DFT results

[HSE06] Ti3Rh2Pd in #123, (101) surface plane, 11.2 Å thin film: average DOS within approximately ±0.2 eV of the Fermi level = 0.486 states/eV per atom
[PBEsol] NbVFe2 in P4/mmm, (110) surface, 3.9 Å film (remark: doubtful): average DOS within approximately ±0.2 eV of the Fermi level = 1.282 states/eV per atom, spin polarisation of the electronic states near the Fermi level = -13.37 %, highest spin magnetic moment among all atomic sites = 1.092 μB
[PBEsol] FeBi2 in #140, (101) surface plane, 6.5 Å thin film: average DOS within approximately ±0.2 eV of the Fermi level = 1.023 states/eV per atom, spin polarisation of the electronic states near the Fermi level = -35.88 %
[HSE12s] Ir2CoZn in I-4m2, (100) surface, 5.5 Å film: average DOS within approximately ±0.2 eV of the Fermi level = 0.309 states/eV per atom, spin polarisation of the electronic states near the Fermi level = -29.13 %, highest spin magnetic moment among all atomic sites = 2.643 μB
[r2SCAN] AuAg in #164: average DOS within approximately ±0.2 eV of the Fermi level = 0.268 states/eV per atom, Fermi velocity averaged over the Fermi surface = 13.52 10⁵ m/s
[r2SCAN] Pt2PdB in #63: average DOS within approximately ±0.2 eV of the Fermi level = 0.438 states/eV per atom
[r2SCAN] SbAs2Se6 in #15, (110) surface plane, 15.8 Å thin film (remark: doubtful): average DOS within approximately ±0.2 eV of the Fermi level = 0.217 states/eV per atom
[PBEsol] NiBiTe in P3m1, (11-20) surface, 4.0 Å film (remark: doubtful): average DOS within approximately ±0.2 eV of the Fermi level = 0.667 states/eV per atom